First-principles data

According to r2SCAN+rVV10, Mg3Si2O5(OH)4 [P31m] has an electron density of states mass of 0.51 m_e, an effective density of conduction states at 300 K of 9.3e+18 per cm³, a distance to the next conduction band of 2.82 eV, a hole mass of 4.2 m_e, a hole density of states mass of 10 m_e and an effective density of valence states at 300 K of 8e+20 per cm³.
At the r²SCAN level, Rb3YbF6 [P21/c, no. 14] shows an electron density of states mass of 29 m_e, an effective density of conduction states at 300 K of 4e+21 per cm³, a distance to the next conduction band of its spin of 0.00 eV, a distance to the conduction bottom of the other spin of 3.69 eV, a hole density of states mass of 37 m_e and an effective density of valence states at 300 K of 5.7e+21 per cm³.
At the r²SCAN level, CePtH5 [Imm2, no. 44] shows an electron density of states mass of 1.7 m_e, an effective density of conduction states at 300 K of 5.5e+19 per cm³, a distance to the next conduction band of its spin of 0.16 eV, a hole mass of 0.81 m_e, a hole density of states mass of 1.6 m_e and an effective density of valence states at 300 K of 5e+19 per cm³.
According to r2SCAN+rVV10, C5H6Br2N2 [Cmce] has an electron density of states mass of 6.9 m_e, an effective density of conduction states at 300 K of 4.6e+20 per cm³, a distance to the next conduction band of 0.00 eV, a hole mass of 3.0 m_e, a hole density of states mass of 5.6 m_e and an effective density of valence states at 300 K of 3.4e+20 per cm³.